First-principles data

1. PtRu (R-3m, rhombohedral), (0001) biaxial strain ε = +1% (a {111} plane of the underlying cubic structure): vdW-DF-cx density of states within about 0.4 eV of the Fermi level 1.303 states/eV per atom
2. MoTaS3Se (P3m1), I substituting for Se, 1 in 4: PBE+D3(BJ) density of states within about 0.4 eV of the Fermi level 0.357 states/eV per atom